Computed values

PBEsol gives CoPtNi3Al3 in Amm2 a density of electronic states g(E) within roughly 0.2 eV on either side of the Fermi level of 0.634 states/eV per atom.